DFT results

InPd4Sb3 (space group No. 44), (010) slab, 5.6 Å thick film
functional: DFT (r2SCAN)
vacuum work function: 4.77 eV